DFT results

monoclinic ordered TiGe0.75Si0.25 (space group P21/m, No. 11), oxygen at an interstitial site (O_i) by DFT (r2SCAN) => binding energy of an extra oxygen atom to the host lattice 1.85 eV, lattice volume expansion due to a single oxygen interstitial 9.7 Å^3, difference in total cell magnetic moment (with minus without one interstitial O atom) 0.00 μ_B
rhombohedral Mn3C2 (space group R-3c, No. 167), oxygen at an interstitial site (O_i) by DFT (r2SCAN) (remark: with a doubt in its output) => binding energy of an extra oxygen atom to the host lattice 0.13 eV
DyFeO3 orthoferrite, interstitial oxygen (O_i) by r2SCAN+U (remark: 4f moments left out) => binding energy of an extra oxygen atom to the host lattice -1.66 eV, lattice volume expansion due to a single oxygen interstitial 10.6 Å^3, difference in total cell magnetic moment (with minus without one interstitial O atom) 0.00 μ_B, abs(ΔV) for one added O atom 10.61 Å^3
cubic Rh6Sc2P (space group Fm-3m, No. 225), oxygen at an interstitial site (O_i) by DFT (PBEsol) => binding energy of an extra oxygen atom to the host lattice 1.01 eV, lattice volume expansion due to a single oxygen interstitial 6.3 Å^3, difference in total cell magnetic moment (with minus without one interstitial O atom) 0.00 μ_B
orthorhombic Al5Ge (space group Cmmm, No. 65), oxygen at an interstitial site (O_i) by DFT (r2SCAN) => binding energy of an extra oxygen atom to the host lattice 3.71 eV, lattice volume expansion due to a single oxygen interstitial 9.7 Å^3, difference in total cell magnetic moment (with minus without one interstitial O atom) 0.00 μ_B
orthorhombic Bi8Pd4Ca3 (space group Pbam, No. 55), oxygen at an interstitial site (O_i) by r2SCAN+rVV10 => binding energy of an extra oxygen atom to the host lattice 2.24 eV, lattice volume expansion due to a single oxygen interstitial 10.1 Å^3, difference in total cell magnetic moment (with minus without one interstitial O atom) 0.00 μ_B
tetragonal IrHf3 (space group I-42m, No. 121), oxygen at an interstitial site (O_i) by DFT (r2SCAN) => binding energy of an extra oxygen atom to the host lattice 5.16 eV, lattice volume expansion due to a single oxygen interstitial 9.6 Å^3, difference in total cell magnetic moment (with minus without one interstitial O atom) -0.67 μ_B
lanthanum ferrite perovskite (space group Pnma, No. 62), interstitial oxygen (O_i) by r2SCAN+U => binding energy of an extra oxygen atom to the host lattice -1.53 eV, lattice volume expansion due to a single oxygen interstitial 10.9 Å^3, difference in total cell magnetic moment (with minus without one interstitial O atom) 0.00 μ_B, abs(ΔV) for one added O atom 10.91 Å^3
rhombohedral AlFeLa2O6 (space group R-3, No. 148), interstitial oxygen (O_i) by r2SCAN+U => binding energy of an extra oxygen atom to the host lattice -1.63 eV, lattice volume expansion due to a single oxygen interstitial 12.2 Å^3, difference in total cell magnetic moment (with minus without one interstitial O atom) 0.00 μ_B, abs(ΔV) for one added O atom 12.18 Å^3
low-temperature orthorhombic NiLa2O4, interstitial oxygen (O_i) by r2SCAN+U => binding energy of an extra oxygen atom to the host lattice -0.31 eV, lattice volume expansion due to a single oxygen interstitial 9.0 Å^3, difference in total cell magnetic moment (with minus without one interstitial O atom) 0.00 μ_B, abs(ΔV) for one added O atom 9.04 Å^3
Sc4C3 (space group I-43d), interstitial O by DFT (r2SCAN) => binding energy of an extra oxygen atom to the host lattice 2.66 eV, lattice volume expansion due to a single oxygen interstitial 9.0 Å^3, difference in total cell magnetic moment (with minus without one interstitial O atom) 0.00 μ_B
orthorhombic Fe4MnSi3 (space group Amm2, No. 38), oxygen at an interstitial site (O_i) by DFT (r2SCAN) => binding energy of an extra oxygen atom to the host lattice 1.16 eV, lattice volume expansion due to a single oxygen interstitial -0.3 Å^3, difference in total cell magnetic moment (with minus without one interstitial O atom) -3.44 μ_B
orthorhombic TaTiSi (space group Fddd, No. 70), oxygen at an interstitial site (O_i) by DFT (r2SCAN) => binding energy of an extra oxygen atom to the host lattice 2.93 eV, lattice volume expansion due to a single oxygen interstitial 7.8 Å^3, difference in total cell magnetic moment (with minus without one interstitial O atom) 0.00 μ_B
Hf3ZrC2 (space group R-3m), interstitial O by DFT (r2SCAN) => binding energy of an extra oxygen atom to the host lattice 6.23 eV, lattice volume expansion due to a single oxygen interstitial -2.1 Å^3, difference in total cell magnetic moment (with minus without one interstitial O atom) 0.00 μ_B
YSi3 (space group I4/mmm), interstitial O by revTPSS => binding energy of an extra oxygen atom to the host lattice 3.15 eV, lattice volume expansion due to a single oxygen interstitial 11.4 Å^3, difference in total cell magnetic moment (with minus without one interstitial O atom) 0.00 μ_B
orthorhombic Al2Ag3Rb (space group Cmcm, No. 63), oxygen at an interstitial site (O_i) by DFT (r2SCAN) => binding energy of an extra oxygen atom to the host lattice 3.42 eV, lattice volume expansion due to a single oxygen interstitial 9.5 Å^3, difference in total cell magnetic moment (with minus without one interstitial O atom) 0.00 μ_B
GdScO2 (space group R-3m), interstitial O by DFT (r2SCAN) (remark: may include the filling of a band) => binding energy of an extra oxygen atom to the host lattice 5.96 eV
tetragonal Ir2Ti2Ba (space group I4/mmm, No. 139), oxygen at an interstitial site (O_i) by DFT (r2SCAN) => binding energy of an extra oxygen atom to the host lattice 3.39 eV, lattice volume expansion due to a single oxygen interstitial 34.7 Å^3, difference in total cell magnetic moment (with minus without one interstitial O atom) 0.00 μ_B
orthorhombic Al2Pd5Si (space group Pbam, No. 55), oxygen at an interstitial site (O_i) by DFT (r2SCAN) => binding energy of an extra oxygen atom to the host lattice 1.35 eV, lattice volume expansion due to a single oxygen interstitial 11.4 Å^3, difference in total cell magnetic moment (with minus without one interstitial O atom) 0.00 μ_B
Ti4Ta2C5 (space group C2/m), interstitial O by DFT (r2SCAN) => binding energy of an extra oxygen atom to the host lattice 4.61 eV, lattice volume expansion due to a single oxygen interstitial -0.6 Å^3, difference in total cell magnetic moment (with minus without one interstitial O atom) 0.00 μ_B
Mg2C3 (space group C2/m), interstitial O by DFT (r2SCAN) => binding energy of an extra oxygen atom to the host lattice 1.70 eV, lattice volume expansion due to a single oxygen interstitial 11.9 Å^3, difference in total cell magnetic moment (with minus without one interstitial O atom) 0.00 μ_B
monoclinic Cd3Se2S (space group Cc, No. 9), oxygen at an interstitial site (O_i) by r2SCAN+rVV10 => binding energy of an extra oxygen atom to the host lattice -0.03 eV, lattice volume expansion due to a single oxygen interstitial 12.2 Å^3, difference in total cell magnetic moment (with minus without one interstitial O atom) 0.00 μ_B
IrPt2 (space group P-3m1), interstitial O by DFT (r2SCAN) => binding energy of an extra oxygen atom to the host lattice -0.66 eV, lattice volume expansion due to a single oxygen interstitial 11.9 Å^3, difference in total cell magnetic moment (with minus without one interstitial O atom) 0.00 μ_B
GaSi3C3N (space group Pm), interstitial O by DFT (r2SCAN) (remark: with the framework broken) => binding energy of an extra oxygen atom to the host lattice -0.38 eV